Simulation summary

NiAs-type BaO, uniaxial strain ε = -2.4% along [1-100]; DFT-PBEsol; volume per atom 19.7 Å³/atom
GaAlBi2 (P3m1, No. 156); DFT-HSE06; theoretical E_gap 0.00 eV
α-PbO2 (Pbcn, No. 60), under biaxial strain of +2% in the (100) plane, other dimensions fixed; DFT (LDA) (remark: doubtful: it relaxed to a cell whose proportions differ from the given one's by over 8%); energy difference ΔE with respect to the unstrained lattice 5.596 meV/atom; avg. in-plane stress (+ = tension) 3.151 GPa
2H-WSe2 (P63/mmc, No. 194), uniaxial strain ε = -1.5% along [0001]; PET-OMat-S+D3(BJ) (machine-learned potential); energy difference ΔE with respect to the unstrained lattice 0.912 meV/atom; uniaxial tensile stress (negative in compression) -1.006 GPa
YHg (Pm-3m, No. 221); MACE-MPA-0 (machine-learned potential); modulus of rigidity (Hill average) 23.63 GPa; Young's modulus (Voigt–Reuss–Hill average) 62.99 GPa; elastic stiffness c11 83.21 GPa; elastic stiffness c12 52.50 GPa; elastic stiffness c44 31.56 GPa; νH 0.333
In (I4/mmm, No. 139); DFT-PBE; incompressibility 35 GPa [experimental value: bulk modulus 41.1 GPa (300 K)]
ScCu2InO4 (P-3m1, No. 164), uniaxial strain ε = +2% along [1-100]; DFT-PBE; energy difference ΔE with respect to the unstrained lattice 2.331 meV/atom; uniaxial tensile stress (negative in compression) 2.824 GPa
BiGaO2Te (I4mm, No. 107); DFT (LDA); volume per atom 16.8 Å³/atom
Ta2NbP3 (Pmc21, No. 26); DFT-PBE; density of states within about 0.4 eV of the Fermi energy 0.466 states/eV per atom
HfZr2S6 (P-3m1, No. 164), shear strain of +2.25% between the [1-100] and [11-20] directions; r2SCAN+D3(BJ) (remark: doubtful); electron effective mass m* 0.64 m₀
MgHg4Se2Te3 (I-4m2); DFT-PBEsol; ρ 7.166 g/cm3; average nearest-neighbor distance ⟨dNN⟩ 2.722 Å; length of lattice vector a 4.513 Å; lattice parameter c 31.12 Å; mean bond length between the Hg site and its 4 nearest neighbours 2.781 Å
V2Pt3SSe9 (P3m1, No. 156); PBE+D3(BJ); density of states within about 0.4 eV of the Fermi energy 0.479 states/eV per atom; spin polarisation of the electronic states near the Fermi level 63.51 %; largest local magnetic moment (spin contribution) 1.409 μ_B
BaZrPb2Se7 (Imma, No. 74); DFT-PBEsol; theoretical minimum direct band gap 0.159 eV
CaBaSn2O6 (P4/mmm, No. 123), in the CaBaTi2O6 lattice; DFT-PBE; theoretical minimum direct band gap 3.268 eV
PtNiCu3 (R3m, No. 160), biaxially strained by +3% in the (0001) plane; DFT-PBEsol; length of lattice vector a 2.688 Å; lattice parameter c 30.15 Å; ρ 11.74 g/cm3; average nearest-neighbor distance ⟨dNN⟩ 2.502 Å; minimum first-shell coordination distance d_min of Pt 2.611 Å; longest Pt bond length in the first coordination shell 2.688 Å
RuSi (F-43m); revPBE (remark: doubtful: the cell is unstable against strain in DFT); modulus of rigidity (Hill average) 6.44 GPa; Young's modulus (Voigt–Reuss–Hill average) 19.01 GPa